compound, space group, functional, result
AgCsLuTe₃, Cmcm, r2SCAN+rVV10, permittivity at 633 nm (ε1) 3.6; permittivity at 633 nm (ε2) 0.77
CrNb₂Ru, Fm-3m, r²SCAN, plasma frequency 4.19 eV; rms Fermi velocity 5.18 ×10⁵ m/s; resistivity times mean free path 15.8 ×10⁻¹⁶ Ω m²